According to PBEsol ΔSCF on r²SCAN geometries, F on O's site next to S on O's site in monoclinic HfO2 (space group P21/c) (charge -1, on the O site with 3 Hf at 2.04 to 2.14 Å, atom: F with 3 Hf at 2.12 to 2.36 Å, 5 O at 2.47 to 2.68 Å and 1 S at 2.65 Å, part of the defect) (remark: such values missed their lab check, which had only other elements) has a F 1s XPS chemical shift vs. F on the O site (q = +1) of -1.21 eV.
According to RPBE ΔSCF on r²SCAN+rVV10 geometries, an F atom (bonded to 3 Co of the surface) of reacted CF2 (split into CF (on Co) and F (on Co)) on clean Co(0001) surface (adsorbed at an areal density of 1.19/nm²) (remark: not checked against measurements; other products may be lower) has a F 1s binding energy shift relative to F bonded to C in gas-phase CF2 (work function of the adsorbate-free surface added) of -6.82 eV.
At the r²SCAN ΔSCF on r²SCAN+rVV10 geometries level, an F atom (bonded to Ga and In of the surface) of reacted ClF3 (split into Cl (on As and In), F (on Ga), F (on In) and F (on Ga and In)) on bare In0.5Ga0.5As (110) substrate (adsorbed at an areal density of 0.69/nm²) (remark: not checked against measurements; the alloy is an ordered stand-in; other products may be lower) shows a F 1s CLS relative to gas-phase ClF3 (F bonded to Cl, averaged over 3 atoms) of -4.18 eV, a ΔE_IS(F 1s) relative to F bonded to Cl in gaseous ClF3, averaged over 3 such F atoms of -1.96 eV and a final-state part of the F 1s XPS binding-energy shift relative to F bonded to Cl in isolated ClF3, mean over 3 such atoms of -2.22 eV.
According to PBEsol ΔSCF on r²SCAN+rVV10 geometries, an F atom (bonded to Si of the surface) of reacted HF (split into F (on Si) and H (on C)) on bare 4H-SiC(11-20) (adsorbed at an areal density of 0.93/nm²) (remark: not checked against measurements; other products may be lower) has a F 1s binding energy shift relative to F bonded to H in gas-phase HF of -3.70 eV.
According to HSE06 ΔSCF on r²SCAN+rVV10 geometries, an F atom (bonded to S, and to Zr of the surface) of intact adsorbed SF6 on hydroxylated m-ZrO2(-111) slab with 4.5 bridge-bonded OH per nm² of surface (adsorbed at an areal density of 0.75/nm²) (remark: not checked against measurements; less sure, as electrons probably drifted into a level that the hole pulls down) has a F 1s binding energy shift relative to F bonded to S in gas-phase SF6 of -1.10 eV.
At the r²SCAN ΔSCF on r²SCAN+rVV10 geometries level, an F atom (bonded to Mo, and to Ti of the surface; one of 2 alike) of intact adsorbed MoF6 on TiO2(101) (anatase, clean surface) (adsorbed at an areal density of 0.86/nm²) (remark: not checked against measurements; at best metastable, as a reacted form is lower) shows a F 1s binding energy shift relative to F bonded to Mo in gas-phase MoF6 of -2.49 eV, an initial-state contribution to the F 1s core-level shift relative to F bonded to Mo in gas-phase MoF6 of -1.11 eV and a final-state contribution to the F 1s core-level shift relative to F bonded to Mo in gas-phase MoF6 of -1.38 eV.
At the HSE06 ΔSCF on r²SCAN+rVV10 geometries level, an F atom (in C5HF6O2; bonded to C; F-C 1.31 Å; one of 2 alike) of reacted hexafluoroacetylacetone (enol) (split into C5HF6O2 (on Ga and N) and H (on N)) on bare GaN (10-10) substrate (adsorbed at an areal density of 1.01/nm²) (remark: not checked against measurements; other products may be lower) shows a ΔE_B(F 1s) vs. F bonded to C in gas-phase Hhfac, mean of 3 alike atoms of -0.98 eV.
According to HSE06 ΔSCF on r²SCAN+rVV10 geometries, an F atom (in F4Mo; bonded to Mo; F-Mo 1.82 Å) of reacted MoF6 (split into F3Mo (on N) and 3 × F (on Si)) on bare β-Si3N4(0001) (coverage 0.67 per nm²) (remark: not checked against measurements; the surface is metastable, as it has a lower form; other products may be lower; less sure, as electrons probably drifted into a level that the hole pulls down) has a F 1s binding energy shift relative to F bonded to Mo in gas-phase MoF6 of -1.34 eV.